Relaxed structures from a DFT study of an O vacancy near the interface of amorphous Al2O3 on monolayer WSe2

They can include metastable forms and reference structures, such as a clean host or a free molecule. Learned potentials proposed many of the starting structures, and made any amorphous part.

A periodic cell (Al64H8O99Se32W16, charge +1, net moment 1 μB), relaxed in r2SCAN+rVV10:
219
Lattice="13.1978 0 0 0 11.4296 0 0 0 19.3007" pbc="T T T"
Se 0.543 0.789 1.616
Se 3.825 0.801 1.576
Se 7.135 0.813 1.585
Se 10.433 0.82 1.642
Se 5.482 3.648 1.589
Se 2.167 3.652 1.588
Se 8.776 3.674 1.623
Se 0.509 6.513 1.595
Se 3.823 6.495 1.554
Se 7.135 6.503 1.57
Se 10.423 6.541 1.635
Se 2.169 9.369 1.57
Se 5.474 9.377 1.554
Se 8.782 9.382 1.575
Se 12.073 9.383 1.589
Se 12.055 3.7 1.664
W 2.179 5.561 3.244
W 5.474 5.563 3.24
W 0.525 8.417 3.25
W 3.829 8.4 3.215
W 7.118 8.416 3.223
W 5.477 11.279 3.239
W 0.533 2.709 3.28
W 3.823 2.703 3.253
W 7.129 2.707 3.273
W 10.416 2.742 3.303
W 8.768 5.577 3.28
W 12.075 5.591 3.301
W 10.425 8.444 3.27
W 2.195 11.271 3.255
W 8.752 11.267 3.265
W 12.107 11.265 3.275
Se 0.561 0.8 4.923
Se 3.838 0.799 4.921
Se 7.106 0.796 4.929
Se 10.428 0.791 4.909
Se 2.188 3.667 4.932
Se 5.466 3.665 4.923
Se 0.547 6.518 4.931
Se 3.827 6.51 4.9
Se 7.103 6.533 4.915
Se 10.415 6.549 4.948
Se 2.201 9.347 4.894
Se 5.46 9.36 4.884
Se 8.74 9.352 4.904
Se 12.089 9.367 4.936
Se 8.753 3.68 4.963
Se 12.089 3.678 4.966
H 1.435 8.316 7.151
H 1.661 11.368 7.218
Al 10.537 0.472 7.423
H 9.547 6.377 7.483
O 12.258 0.648 7.716
H 7.47 8.53 7.738
O 9.73 10.311 7.695
O 6.991 9.373 7.817
O 1.465 10.653 7.842
O 1.393 2.164 7.912
O 9.462 5.551 7.965
O 1.337 7.78 7.953
O 9.129 1.195 8.068
O 6.834 6.137 8.129
O 4.229 7.523 8.08
O 6.659 0.486 8.308
O 7.094 3.422 8.276
O 12.04 6.128 8.33
O 12.148 9.092 8.278
Al 8.067 10.916 8.35
O 4.311 1.944 8.371
O 11.772 3.389 8.394
Al 12.96 2.199 8.483
O 4.352 4.719 8.528
Al 5.332 8.943 8.482
O 4.246 10.328 8.593
Al 5.397 3.312 8.689
Al 12.862 7.531 8.671
Al 12.981 10.661 8.679
Al 10.947 4.851 8.817
Al 7.943 4.998 8.789
Al 5.334 6.307 8.892
Al 5.091 0.432 8.965
Al 2.646 2.032 9.041
Al 8.322 2.371 9.021
Al 2.726 7.404 8.982
Al 10.604 9.604 9.064
Al 2.468 10.335 9.365
O 9.35 3.756 9.482
O 2.217 5.925 9.78
O 5.905 8.002 9.829
O 11.504 10.958 9.813
O 9.876 8.291 9.895
O 2.766 0.527 10.042
Al 3.492 4.683 10.148
O 0.792 10.121 10.06
O 8.463 10.506 10.076
O 2.928 8.706 10.193
O 0 1.711 10.25
O 2.45 3.2 10.41
O 0.066 7.532 10.449
O 5.394 3.316 10.5
O 7.857 1.756 10.582
O 7.605 5.033 10.639
O 4.856 5.87 10.634
O 5.19 0.617 10.714
O 10.689 5.531 10.67
Al 0.966 6.123 11.088
Al 8.587 8.984 11.113
Al 11.97 0.678 11.157
Al 9.236 4.431 11.196
Al 10.742 7.316 11.28
Al 8.628 0.3 11.429
Al -0.001 9.276 11.411
Al 6.266 1.838 11.456
Al 5.782 7.704 11.516
Al 1.094 2.397 11.593
Al 6.01 4.729 11.551
Al 3.643 0.597 11.661
O 10.287 0.935 11.705
O 11.503 8.87 11.83
O 9.094 7.453 11.938
Al 3.039 8.724 11.974
O 6.937 8.961 12.01
O 10.463 3.476 12.126
Al 11.651 4.796 12.21
O 12.704 10.852 12.296
O 2.009 6.09 12.426
O 3.671 10.369 12.414
O 7.13 0.475 12.514
O 1.9 0.968 12.532
O 9.111 10.094 12.499
O 6.64 3.282 12.626
O 6.453 6.364 12.608
O 4.385 7.789 12.616
O 1.36 8.837 12.551
O 12.647 1.859 12.668
O 11.665 6.514 12.69
O 4.301 1.876 12.806
O 1.78 3.414 13.004
O 4.54 4.743 13.007
O 8.777 5.102 13.102
Al 8.126 6.736 13.132
Al 10.849 9.99 13.139
Al 10.609 1.939 13.231
Al 0.295 0.477 13.568
Al 7.43 9.643 13.611
Al 2.67 5.05 13.686
O 8.772 2.216 13.781
O 12.244 4.305 13.793
Al 5.018 6.453 13.785
Al 2.777 1.919 13.919
Al 5.229 3.187 13.888
Al 7.971 3.772 13.876
O 10.903 0.084 14.086
Al 7.549 1.006 14.121
Al 4.005 10.363 14.151
Al 0.483 3.506 14.321
Al 11.835 7.102 14.327
O 7.936 8.014 14.341
Al 1.236 8.957 14.3
O 10.993 8.701 14.448
O 5.641 9.957 14.62
O 6.577 4.307 14.843
O 3.574 6.181 14.798
O 0.547 10.526 14.752
O 7.99 10.882 14.779
O 3.372 0.436 14.881
O 1.004 1.842 14.858
O 6.172 1.799 14.91
O 3.683 3.197 14.925
O 2.935 9.091 14.857
O 11.035 2.338 14.961
O 1.439 4.854 14.991
O 0.257 7.645 14.961
Al 11.246 4.075 15.329
O 5.866 6.943 15.431
O 11.144 5.951 15.488
Al 10.716 0.677 15.766
O 9.455 4.184 15.931
Al 7.606 7.633 16.087
O 12.823 3.611 16.216
Al 10.611 8.952 16.193
Al 4.413 6.42 16.315
O 9.017 1.221 16.402
Al 5.829 10.147 16.403
Al 6.643 4.703 16.548
Al 8.298 10.933 16.537
O 12.331 0.562 16.563
O 9.449 7.706 16.56
O 9.99 10.5 16.577
Al 0.258 10.585 16.582
Al 3.277 0.501 16.661
Al 6.13 1.769 16.688
Al 0.406 1.898 16.701
Al 3.642 3.457 16.689
Al 0.917 4.797 16.663
Al 9.692 5.933 16.684
Al 3.085 8.953 16.679
Al 0.252 7.807 16.793
O 7.241 9.219 16.813
O 7.797 5.976 16.871
O 12.212 9.068 16.937
Al 9.007 2.835 17.028
O 4.854 4.78 16.967
O 1.405 9.172 17.032
O 4.135 10.373 16.974
O 6.652 0.159 17.073
O 1.581 0.494 17.109
O 4.38 1.869 17.147
O 7.189 3.113 17.248
O 2.005 3.515 17.272
O 3.779 7.577 17.36
O 0.467 6.251 17.453
O 10.276 2.856 18.233
O 10.536 5.463 18.157
H 11.435 5.804 18.241
O 12.869 2.222 18.415
H 11.868 2.388 18.362
H 10.468 3.815 18.407
H 0.052 2.933 18.948

A periodic cell (Al64H8O99Se32W16), relaxed in r2SCAN+rVV10:
219
Lattice="13.1978 0 0 0 11.4296 0 0 0 19.3007" pbc="T T T"
Se 3.996 1.04 1.545
Se 7.31 1.048 1.548
Se 4.002 6.73 1.525
Se 7.312 6.736 1.542
Se 2.343 9.611 1.537
Se 5.651 9.612 1.518
Se 8.959 9.614 1.548
Se 0.713 1.024 1.595
Se 10.606 1.044 1.59
Se 2.339 3.884 1.558
Se 5.651 3.885 1.555
Se 8.946 3.906 1.593
Se 12.233 3.923 1.625
Se 0.684 6.75 1.571
Se 10.597 6.773 1.598
Se 12.241 9.623 1.564
W 2.366 0.081 3.224
W 5.651 0.086 3.202
W 8.942 0.084 3.227
W 3.996 2.94 3.224
W 7.296 2.941 3.236
W 2.361 5.79 3.212
W 5.651 5.797 3.211
W 8.945 5.809 3.249
W 4.006 8.642 3.18
W 0.698 8.667 3.218
W 7.291 8.652 3.191
W 10.598 8.672 3.244
W 12.257 0.083 3.25
W 0.708 2.942 3.253
W 10.588 2.946 3.263
W 12.237 5.816 3.266
Se 0.721 1.031 4.904
Se 4.014 1.032 4.888
Se 7.286 1.03 4.892
Se 10.588 1.025 4.912
Se 2.36 3.898 4.907
Se 5.642 3.898 4.894
Se 8.929 3.896 4.92
Se 12.249 3.898 4.93
Se 0.72 6.757 4.873
Se 4.006 6.75 4.866
Se 7.282 6.768 4.886
Se 10.586 6.775 4.925
Se 2.378 9.589 4.858
Se 5.636 9.603 4.851
Se 8.913 9.601 4.87
Se 12.257 9.612 4.909
H 1.349 7.369 7.004
H 1.9 10.716 7.097
H 9.543 6.215 7.407
O 12.383 0.531 7.704
H 7.459 8.382 7.796
O 6.979 9.229 7.837
O 9.729 10.234 7.777
O 1.421 2.197 7.924
O 9.445 5.404 7.914
O 1.559 10.391 7.935
O 1.304 7.501 7.967
Al 10.655 0.364 8.071
O 6.827 6.063 8.127
O 4.208 7.398 8.141
O 9.12 1.098 8.212
O 6.608 0.345 8.255
O 7.085 3.331 8.299
O 12.026 5.959 8.318
O 4.299 1.817 8.387
O 11.672 3.186 8.382
O 12.154 8.937 8.364
Al 8.041 10.815 8.362
Al 12.995 2.125 8.468
O 4.374 4.609 8.501
Al 5.333 8.806 8.538
Al 13.059 10.508 8.616
Al 5.387 3.188 8.681
Al 12.857 7.343 8.734
O 4.245 10.163 8.733
Al 10.906 4.705 8.822
Al 7.931 4.924 8.796
Al 5.332 6.192 8.918
Al 5.075 0.303 8.998
Al 2.688 7.171 9.018
Al 2.629 1.878 9.061
Al 8.301 2.312 9.095
Al 10.587 9.408 9.069
O 9.328 3.692 9.525
Al 2.482 10.126 9.533
O 11.356 10.992 9.669
O 2.212 5.678 9.824
O 5.925 7.885 9.883
O 9.734 8.184 9.884
O 2.728 0.386 10.053
Al 3.547 4.487 10.141
O 0.722 10.04 10.101
O 8.338 10.455 10.111
O 13.176 1.644 10.243
O 2.807 8.424 10.279
O 2.478 3.04 10.442
O 5.314 3.284 10.507
O 0.097 7.373 10.479
O 7.765 1.709 10.626
O 7.578 4.974 10.644
O 10.618 5.507 10.632
O 4.803 5.784 10.639
O 5.15 0.582 10.724
Al 0.842 5.779 11.073
Al 8.49 8.947 11.13
Al 11.937 0.652 11.151
Al 9.232 4.422 11.239
Al 10.638 7.234 11.293
Al 13.152 9.14 11.418
Al 8.553 0.248 11.453
Al 6.178 1.79 11.51
Al 1.031 2.464 11.568
Al 5.991 4.702 11.552
Al 5.7 7.715 11.576
Al 3.591 0.513 11.676
O 10.234 0.902 11.664
O 11.418 8.826 11.711
O 9.013 7.435 11.971
Al 2.713 7.913 12.026
O 10.47 3.468 12.131
Al 11.781 4.734 12.127
O 6.852 8.956 12.054
O 12.605 10.778 12.286
O 2.058 6.224 12.375
O 3.612 10.347 12.397
O 1.819 0.995 12.531
O 9.062 10.068 12.492
O 7.065 0.433 12.559
O 6.579 3.262 12.638
O 6.409 6.329 12.62
O 1.248 8.755 12.605
O 12.558 1.803 12.653
O 11.561 6.465 12.695
O 4.331 7.7 12.701
O 4.272 1.854 12.806
O 1.767 3.453 13.015
O 4.48 4.714 13.032
O 8.724 5.071 13.111
Al 10.811 9.979 13.085
Al 10.585 1.926 13.204
Al 8.071 6.703 13.166
Al 0.261 0.456 13.525
Al 2.65 5.046 13.687
Al 7.313 9.625 13.651
O 8.728 2.197 13.764
O 12.211 4.283 13.806
Al 5.018 6.38 13.839
Al 2.74 1.881 13.913
Al 5.172 3.153 13.896
Al 7.918 3.746 13.883
O 10.814 0.063 14.065
Al 7.519 0.985 14.146
Al 3.923 10.278 14.078
Al 0.463 3.525 14.336
Al 11.778 7.063 14.312
Al 1.166 8.962 14.331
O 7.855 7.988 14.365
O 10.955 8.685 14.403
O 5.564 9.903 14.638
O 0.48 10.532 14.749
O 0.951 1.849 14.849
O 6.524 4.311 14.846
O 3.545 6.146 14.827
O 7.918 10.849 14.802
O 3.319 0.385 14.869
O 6.14 1.796 14.924
O 3.636 3.161 14.942
O 2.857 9.05 14.893
O 10.979 2.317 14.961
O 1.393 4.896 14.985
O 0.19 7.63 14.979
Al 11.199 4.059 15.302
O 11.099 5.934 15.503
O 5.824 6.9 15.49
Al 10.644 0.656 15.739
O 9.399 4.172 15.914
Al 7.554 7.616 16.116
Al 10.553 8.945 16.147
O 12.788 3.609 16.216
O 8.942 1.204 16.386
Al 4.351 6.4 16.356
Al 5.752 10.128 16.412
O 9.402 7.694 16.543
Al 3.213 0.477 16.638
O 12.253 0.543 16.554
Al 6.593 4.701 16.554
O 9.923 10.483 16.566
Al 0.188 10.578 16.58
Al 8.23 10.907 16.553
Al 6.073 1.753 16.699
Al 0.315 1.878 16.674
Al 3.596 3.441 16.701
Al 0.872 4.809 16.666
Al 9.648 5.918 16.686
Al 3.012 8.941 16.7
Al 0.173 7.8 16.801
O 7.171 9.201 16.837
O 7.761 5.958 16.9
O 12.138 9.066 16.921
Al 8.948 2.822 17.006
O 4.809 4.76 16.992
O 4.065 10.354 17.006
O 6.586 0.14 17.085
O 1.512 0.494 17.094
O 1.327 9.167 17.053
O 4.32 1.844 17.15
O 7.134 3.103 17.247
O 1.975 3.564 17.292
O 3.696 7.558 17.385
O 0.388 6.247 17.47
O 10.215 2.85 18.211
O 10.473 5.461 18.176
H 11.387 5.768 18.23
H 11.776 2.373 18.329
O 12.78 2.207 18.395
H 10.402 3.81 18.39
H 13.144 2.942 18.909

A periodic cell (Al64H8O99Se32W16, charge +1, net moment 1 μB), relaxed in r2SCAN+rVV10:
219
Lattice="13.1978 0 0 0 11.4296 0 0 0 19.3007" pbc="T T T"
Se 4.043 0.947 1.546
Se 4.048 6.632 1.526
Se 7.362 6.64 1.542
Se 2.388 9.516 1.534
Se 5.697 9.518 1.515
Se 9.008 9.521 1.547
Se 0.759 0.934 1.598
Se 7.358 0.956 1.552
Se 10.652 0.955 1.596
Se 2.387 3.793 1.562
Se 5.701 3.79 1.56
Se 8.994 3.812 1.602
Se 12.279 3.837 1.64
Se 0.733 6.656 1.579
Se 10.649 6.677 1.605
Se 12.291 9.53 1.568
W 4.043 2.847 3.227
W 7.344 2.847 3.243
W 2.41 5.698 3.219
W 5.7 5.703 3.213
W 4.05 8.546 3.176
W 0.749 8.573 3.222
W 7.339 8.557 3.189
W 10.646 8.579 3.244
W 2.415 11.412 3.225
W 5.698 11.421 3.201
W 8.987 11.418 3.229
W 0.758 2.852 3.259
W 10.633 2.854 3.273
W 8.993 5.715 3.254
W 12.289 5.727 3.278
W 12.303 11.42 3.254
Se 5.679 9.504 4.843
Se 0.771 0.937 4.901
Se 4.061 0.937 4.888
Se 7.332 0.932 4.894
Se 10.63 0.93 4.915
Se 2.411 3.806 4.912
Se 5.688 3.806 4.897
Se 8.976 3.806 4.929
Se 12.299 3.805 4.938
Se 0.774 6.668 4.889
Se 4.057 6.658 4.868
Se 7.329 6.676 4.886
Se 10.633 6.685 4.929
Se 2.429 9.492 4.863
Se 8.96 9.503 4.87
Se 12.306 9.519 4.91
H 1.395 7.485 7.025
H 1.752 11.053 7.055
H 9.534 6.263 7.424
O 12.365 0.599 7.686
H 7.447 8.536 7.695
O 6.959 9.371 7.797
O 9.71 10.282 7.761
O 1.5 10.529 7.825
O 1.408 2.256 7.921
O 9.439 5.462 7.946
Al 10.639 0.415 8.022
O 1.313 7.596 7.989
O 6.822 6.111 8.125
O 4.202 7.501 8.126
O 9.117 1.15 8.207
O 6.651 0.504 8.32
O 7.04 3.397 8.308
O 12.126 8.98 8.339
O 4.286 1.925 8.395
O 11.664 3.23 8.419
O 12.025 5.993 8.401
Al 8.04 10.893 8.355
Al 12.985 2.171 8.464
Al 5.319 8.921 8.495
O 4.331 4.724 8.557
O 4.242 10.307 8.621
Al 13.014 10.562 8.576
Al 5.348 3.305 8.698
Al 12.85 7.403 8.714
Al 10.883 4.732 8.834
Al 7.914 4.964 8.797
Al 5.329 6.29 8.897
Al 5.082 0.418 8.975
Al 2.711 7.322 9.046
Al 2.622 2.006 9.063
Al 8.224 2.323 9.072
Al 10.559 9.454 9.054
Al 2.456 10.288 9.365
O 9.284 3.708 9.512
O 11.349 11.032 9.643
O 5.928 7.998 9.833
O 2.269 5.853 9.911
O 9.742 8.21 9.883
O 2.709 0.483 10.042
O 0.723 10.103 10.032
O 8.333 10.476 10.102
O 13.173 1.688 10.246
Al 3.561 4.595 10.233
O 2.874 8.675 10.211
O 2.436 3.141 10.46
O 5.261 3.363 10.533
O 0.098 7.48 10.467
O 7.755 1.755 10.648
O 5.127 0.618 10.722
O 7.559 5.009 10.655
O 10.613 5.485 10.687
O 4.885 5.904 10.661
Al 11.925 0.676 11.137
Al 0.962 6.067 11.143
Al 8.461 8.949 11.113
Al 9.168 4.384 11.228
Al 10.633 7.267 11.281
Al 8.533 0.264 11.447
Al 13.16 9.22 11.386
Al 6.17 1.813 11.536
Al 5.707 7.623 11.506
Al 1.06 2.378 11.594
Al 5.996 4.724 11.595
Al 3.578 0.57 11.665
O 10.224 0.89 11.668
O 11.428 8.851 11.72
O 9.013 7.437 11.965
Al 2.986 8.7 11.996
O 6.839 8.908 12.041
O 10.412 3.436 12.139
Al 11.594 4.768 12.211
O 12.627 10.812 12.247
O 3.618 10.345 12.426
O 1.844 0.941 12.537
O 1.902 6.11 12.547
O 9.031 10.062 12.491
O 7.038 0.43 12.551
O 4.32 7.75 12.631
O 1.301 8.834 12.553
O 12.576 1.812 12.65
O 6.577 3.273 12.658
O 6.395 6.322 12.659
O 11.597 6.496 12.679
O 4.259 1.849 12.816
O 1.719 3.39 13.024
O 4.456 4.729 13.02
O 8.722 5.073 13.12
Al 10.776 9.958 13.09
Al 10.543 1.89 13.214
Al 8.063 6.708 13.164
Al 0.226 0.437 13.55
Al 7.327 9.608 13.629
Al 2.607 5.027 13.734
O 8.706 2.174 13.763
O 12.193 4.282 13.793
Al 4.949 6.435 13.817
Al 2.717 1.894 13.93
Al 5.174 3.18 13.915
Al 7.955 3.756 13.963
O 10.833 0.048 14.055
Al 7.487 0.973 14.148
Al 3.934 10.337 14.168
Al 0.425 3.48 14.341
Al 11.768 7.058 14.322
Al 1.166 8.914 14.303
O 7.857 7.988 14.364
O 10.932 8.667 14.404
O 5.563 9.919 14.647
O 0.467 10.486 14.733
O 3.514 6.153 14.839
O 7.912 10.837 14.788
O 3.305 0.412 14.892
O 0.929 1.807 14.857
O 6.112 1.78 14.931
O 10.963 2.299 14.946
O 3.619 3.174 14.941
O 6.506 4.29 14.87
O 2.861 9.062 14.866
O 1.38 4.812 15.035
O 0.184 7.601 14.962
Al 11.171 4.032 15.311
O 11.052 5.903 15.471
O 5.792 6.927 15.471
Al 10.637 0.636 15.742
O 9.326 4.136 15.85
Al 7.526 7.606 16.106
O 12.739 3.572 16.218
Al 10.535 8.923 16.155
O 8.928 1.185 16.371
Al 4.342 6.395 16.355
Al 5.749 10.112 16.432
O 12.249 0.518 16.537
O 9.38 7.675 16.54
Al 8.22 10.891 16.544
Al 6.563 4.674 16.578
Al 0.174 10.544 16.567
O 9.916 10.468 16.554
Al 3.195 0.471 16.673
Al 6.051 1.735 16.707
Al 0.318 1.852 16.701
Al 3.56 3.427 16.71
Al 0.831 4.751 16.696
Al 9.603 5.902 16.662
Al 3.003 8.923 16.692
Al 0.167 7.767 16.796
O 7.171 9.191 16.837
O 7.726 5.944 16.884
O 12.128 9.031 16.91
Al 8.918 2.796 16.999
O 4.776 4.75 16.998
O 1.319 9.133 17.027
O 4.053 10.343 16.988
O 6.577 0.127 17.088
O 1.496 0.45 17.102
O 4.3 1.837 17.159
O 7.113 3.08 17.262
O 1.922 3.468 17.295
O 3.695 7.555 17.389
O 0.36 6.212 17.462
O 10.431 5.41 18.131
O 10.212 2.824 18.166
H 11.329 5.751 18.227
H 11.757 2.324 18.33
O 12.758 2.151 18.404
H 10.395 3.782 18.362
H 13.118 2.852 18.965

A periodic cell (Al64H8O99Se32W16, charge +2), relaxed in r2SCAN+rVV10:
219
Lattice="13.1978 0 0 0 11.4296 0 0 0 19.3007" pbc="T T T"
Se 4.085 0.971 1.517
Se 7.404 0.971 1.529
Se 2.422 3.818 1.535
Se 5.739 3.816 1.527
Se 4.09 6.658 1.495
Se 7.409 6.669 1.52
Se 2.43 9.545 1.515
Se 5.744 9.541 1.491
Se 9.052 9.552 1.537
Se 0.802 0.959 1.578
Se 10.697 0.975 1.609
Se 9.032 3.841 1.59
Se 12.315 3.873 1.628
Se 0.776 6.687 1.55
Se 10.689 6.724 1.604
Se 12.332 9.561 1.552
W 2.457 0.019 3.202
W 5.737 0.014 3.177
W 9.016 0.005 3.228
W 12.369 0.007 3.246
W 0.797 2.875 3.239
W 4.084 2.872 3.196
W 7.375 2.864 3.214
W 2.451 5.727 3.192
W 5.74 5.729 3.184
W 9.031 5.743 3.237
W 0.788 8.597 3.202
W 4.099 8.568 3.151
W 7.383 8.584 3.172
W 10.69 8.623 3.241
W 10.676 2.892 3.261
W 12.34 5.768 3.259
Se 4.1 6.682 4.842
Se 2.478 9.523 4.821
Se 5.718 9.529 4.824
Se 10.685 0.947 4.895
Se 0.826 0.967 4.894
Se 4.103 0.967 4.862
Se 7.355 0.959 4.877
Se 2.455 3.833 4.883
Se 5.722 3.832 4.866
Se 8.996 3.818 4.889
Se 12.348 3.852 4.91
Se 0.827 6.7 4.873
Se 7.362 6.701 4.864
Se 10.68 6.722 4.906
Se 8.994 9.524 4.869
Se 12.362 9.54 4.904
H 9.556 5.978 6.981
H 2.013 10.295 6.964
H 1.244 7.299 7.193
Al 10.742 0.682 7.477
O 9.467 5.204 7.548
H 7.551 8.622 7.592
O 12.454 0.235 7.804
O 11.533 2.566 7.814
O 7.057 9.438 7.781
O 9.911 10.349 7.765
O 1.447 2.083 7.891
O 1.672 10.142 7.854
O 9.162 1.115 8.019
O 6.919 6.097 8.027
O 4.251 7.476 8.137
O 7.086 3.355 8.175
Al 10.878 4.209 8.183
O 1.209 7.248 8.164
O 4.404 1.825 8.314
O 12.142 8.686 8.325
Al 8.22 10.879 8.346
O 6.831 0.592 8.445
Al 13.049 1.858 8.402
O 12.024 5.486 8.403
O 4.446 4.688 8.493
Al 5.417 8.863 8.49
Al 13.158 10.185 8.544
Al 5.401 3.257 8.616
Al 7.991 4.887 8.582
O 4.382 10.256 8.672
Al 5.419 6.253 8.816
Al 12.705 7.009 8.814
Al 8.068 2.085 8.899
Al 5.204 0.364 9
Al 2.741 1.866 8.951
Al 2.745 7.154 9.096
Al 10.69 9.485 9.059
O 9.496 3.549 9.212
Al 2.583 10.116 9.454
O 6.088 7.964 9.796
O 2.734 0.391 9.998
O 2.464 5.77 10.025
O 9.853 8.295 9.986
O 0.864 9.907 10.037
O 11.699 10.648 10.02
O 8.417 10.508 10.124
Al 3.673 4.568 10.201
O 13.087 1.878 10.26
O 2.64 3.031 10.302
O 2.939 8.502 10.269
O 5.405 3.316 10.453
O 7.776 4.886 10.481
O 7.838 1.821 10.617
O 5.111 5.862 10.591
O 12.664 7.3 10.593
O 5.159 0.596 10.731
Al 9.372 4.175 10.839
O 10.49 5.566 11.096
Al 11.918 0.772 11.176
Al 8.517 8.982 11.171
Al 10.771 7.383 11.317
Al 12.882 9.673 11.327
Al 1.26 2.537 11.354
Al 6.229 4.708 11.423
Al 8.555 0.31 11.469
Al 6.202 1.84 11.505
Al 5.755 7.562 11.46
Al 3.578 0.52 11.637
O 10.242 0.912 11.717
Al 2.811 8.248 12.048
Al 0.283 6.975 12.137
O 9.165 7.561 12.138
O 6.865 8.849 12.056
O 11.417 8.998 12.115
O 10.076 3.403 12.237
O 12.89 11.154 12.222
O 3.402 10.259 12.376
O 7.052 0.527 12.542
O 1.895 1.205 12.482
O 0.929 8.733 12.492
O 6.639 3.357 12.605
O 1.342 3.818 12.569
O 6.525 6.226 12.628
O 1.926 6.563 12.56
O 4.395 7.667 12.624
O 8.911 10.132 12.579
O 4.317 1.837 12.784
Al 10.718 4.993 12.792
O 12.418 2.01 12.904
O 4.34 4.725 12.93
O 11.879 6.593 12.93
Al 8.113 6.814 13.251
Al 10.484 1.891 13.352
Al 10.501 9.899 13.383
Al 0.232 0.648 13.616
Al 2.461 5.138 13.579
O 8.977 5.291 13.575
Al 7.234 9.616 13.663
Al 5.152 3.23 13.839
Al 4.963 6.325 13.776
O 8.647 2.209 13.914
Al 0.159 3.468 13.911
Al 7.968 3.827 13.9
Al 2.801 1.825 13.957
O 11.811 4.318 13.953
Al 3.851 10.251 14.068
O 10.723 0.044 14.163
Al 7.421 1.008 14.185
Al 1.019 9.058 14.273
O 7.806 8.052 14.454
Al 11.688 7.16 14.61
O 5.488 9.898 14.587
O 10.736 8.663 14.676
O 0.418 10.629 14.746
O 3.272 0.342 14.849
O 0.971 1.976 14.761
O 6.488 4.328 14.812
O 1.13 4.807 14.769
O 3.447 6.087 14.783
O 2.735 9.029 14.783
O 7.807 10.861 14.837
O 6.03 1.823 14.915
O 3.569 3.177 14.852
O 0.124 7.748 15.035
O 10.857 2.292 15.115
O 5.734 6.884 15.435
Al 11.092 4.009 15.582
O 11.019 5.982 15.717
Al 10.576 0.659 15.876
O 9.321 4.174 16.099
Al 7.455 7.619 16.18
Al 4.263 6.38 16.295
O 12.631 3.631 16.403
Al 10.444 8.933 16.444
Al 5.679 10.134 16.378
O 8.826 1.187 16.467
Al 6.501 4.687 16.54
Al 0.765 4.8 16.503
Al 3.171 0.466 16.639
O 12.239 0.603 16.587
Al 3.502 3.432 16.62
Al 2.943 8.922 16.626
Al 0.172 10.664 16.608
Al 8.127 10.92 16.602
Al 5.984 1.766 16.689
Al 0.347 2.011 16.704
O 9.832 10.504 16.71
Al 9.516 5.915 16.85
O 9.269 7.697 16.779
O 4.706 4.737 16.937
O 7.623 5.96 16.942
Al 0.18 7.858 16.881
O 7.063 9.21 16.866
O 3.99 10.329 16.935
O 1.299 9.251 17.049
O 6.461 0.148 17.082
O 1.485 0.55 17.055
O 4.227 1.855 17.107
Al 8.84 2.788 17.114
O 1.843 3.486 17.114
O 12.092 9.061 17.061
O 7.024 3.104 17.27
O 3.618 7.549 17.318
O 0.501 6.264 17.367
O 10.146 2.74 18.281
O 10.331 5.391 18.324
H 11.83 2.25 18.394
H 11.223 5.742 18.417
O 12.827 2.157 18.475
H 10.347 3.686 18.489
H 13.111 2.958 18.941
